NiTiGe (P-62m) was studied in DFT-PBEsol, where its E$_f$ equals -0.72 eV per atom.